crystal  symmetry  functional  formation energy from the elements [eV per atom]
tetragonal Ba2Sr2Cd4Si3Ge  I4mm  r2SCAN+SOC  -0.42
orthorhombic CsRbTe2  Pmc2_1  PET-OMAD-S (machine-learned potential)  -0.83